Crystal & Space group & System & Method & Remark & Result \\
\hline
Ge4IrRh & Fddd & Al on the Ge site, 1 out of 16 & DFT-PBEsol & - & average DOS within approximately ±0.4 eV of the Fermi level 0.431 states/eV per atom \\
(1 1 0) AuBiSr surface & F-43m & 5.0 Å thick & hybrid DFT (HSE06) & doubtful: it includes the strain energy of another functional's geometry & surface formation energy 0.54 J/m^2 \\
Cs2FrNbO4 & I-42m & - & hybrid DFT (HSE06) & - & formation energy per atom -2.16 eV/atom \\
(0 1 0) Bi3Se3Te surface & P21/m & 4.0 Å thick & hybrid DFT (HSE06) & - & average DOS within approximately ±0.2 eV of the Fermi level 0.169 states/eV per atom \\
FeHf4 & I4/m & - & DFT-PBEsol & - & min. optical phonon freq. at Γ (imag. as negative) 39.39 cm⁻¹ \\
NbV6 & R-3 & - & DFT (LDA) & - & average DOS within approximately ±0.4 eV of the Fermi level 1.566 states/eV per atom \\
LaMn4Si4Y & P4/mmm & neutral Mn-on-Si antisite defect (4-fold site), 30 atoms/cell & DFT-PBEsol & doubtful & average DOS within approximately ±0.4 eV of the Fermi level 0.752 states/eV per atom; spin polarisation near the Fermi level -14.23 %; total spin moment per cell 17.18 μ_B; maximum local spin moment 1.781 μ_B \\
fluorite-type PtSn2 & Fm-3m & Pb substituting for Sn, 1 in 16 & rev-vdW-DF2 & doubtful: it includes the strain energy of another functional's geometry & substitution energy E_sub 0.37 eV \\
Ba4OS3 & P-43m & - & WC & doubtful: it includes the strain energy of another functional's geometry & energy relative to the composition-weighted average of BaO and BaS in their F-43m forms 26.35 meV atom⁻¹ \\
Sr2PdCuAs2 & P-6m2 & (11-20) surface, 8.4 Å film & hybrid DFT (HSE06) & - & workfunction 3.79 eV \\
ordered Ba0.25Ca0.75Al2 & P3m1 & neutral Ca-site vacancy (next to 12 Al and 4 Ca), 36 atoms/cell & DFT (r2SCAN) & - & average DOS within approximately ±0.4 eV of the Fermi level 0.465 states/eV per atom \\
(1 1 0) AgAl3Fe2 surface & P4/mmm & 8.1 Å thick & DFT (r2SCAN) & - & average DOS within approximately ±0.2 eV of the Fermi level 0.569 states/eV per atom; maximum local spin moment 2.524 μ_B \\
GeS3Si & P21/c & 2D sheet, 1 monolayer & hybrid DFT (HSE06) & - & calculated minimum direct band gap 3.339 eV \\
AsBiRh2 & P21/c & - & DFT (r2SCAN) & - & shortest interatomic distance 2.390 Å \\
C5Ti8 & R-3m & Al on the Ti site (3-fold site), 1 out of 16 & PET-OMat-S (machine-learned potential) & - & substitution energy E_sub 0.84 eV \\
CuZnBi & F-43m & - & BEEF-vdW & doubtful: it includes the strain energy of another functional's geometry & formation energy per atom 0.13 eV/atom \\
(1 1 0) MoSiV2 surface & Ama2 & 5.8 Å thick & DFT-PBEsol & - & workfunction 4.16 eV \\
Ni3Fe2Cu3 & Cmmm & - & WC & - & average DOS within approximately ±0.4 eV of the Fermi level 0.954 states/eV per atom; spin polarisation near the Fermi level -68.33 %; maximum local spin moment 2.803 μ_B \\
(0 0 1) ordered In0.5Al0.5Se surface & C2/c & 12.3 Å thick & hybrid DFT (HSE06) & - & conduction band minimum below the vacuum level 3.68 eV \\
Fe4Pt4Ni & I4/mmm & (100) surface, 4.0 Å film & PBEsol+SOC & - & workfunction 5.01 eV \\
Ge3SeSn2Te4 & Cm & neutral Te-site vacancy (site 1 of 4), supercell size: 30 atoms, reference: pure elements & rVV10 & - & energy of formation 2.45 eV \\
Cd2SSe & I41/amd & (110) surface, 3.9 Å film & r2SCAN+SOC & doubtful: it includes the strain energy of another functional's geometry & surface formation energy 0.46 J/m^2 \\
AuNbV & Cmmm & - & vdW-DF-cx & - & average DOS within approximately ±0.4 eV of the Fermi level 0.798 states/eV per atom \\
(0 1 0) MoO5V surface & Cm & 5.6 Å thick & DFT (r2SCAN) & - & average DOS within approximately ±0.2 eV of the Fermi level 0.213 states/eV per atom \\